| crystal | symmetry | system | functional | remark | workfunction [eV] |
|---|---|---|---|---|---|
| Pt2Si3(0001) surface | P63/mmc | thickness t = 12.0 Å | GGA-PBEsol | - | 4.36 |
| PtNiSi2(100) surface | Pmn21 | thickness t = 5.2 Å | LDA | - | 4.81 |
| LuTlPI | - | I-site S (S_I) in a sheet, 11.1% S-doped | GGA-PBEsol | doubtful | 5.27 |
| TiRe | - | (010) film, t_film ≈ 9 Å, surface ∥ parent {110}_cubic, outermost Ti → Al | RPBE | - | 4.31 |